Computed values

r2SCAN on HSE06 geometries gives an Y–Y defect pair (Y_{Zr}–Y_{Zr}) in HfZrO4 in Pc (polar orthorhombic polymorph, (001) planes occupied alternately by hafnium and zirconium, defect with net charge -1, electron spin 1/2 and symmetry close to C1) (remark: this charge is never the stable one) a net spin on all the Hf atoms of -0.03 electrons, a net spin on all the O atoms of 1.04 electrons, a net spin on all the Y atoms of 0.00 electrons and a net spin on all the Zr atoms of -0.01 electrons.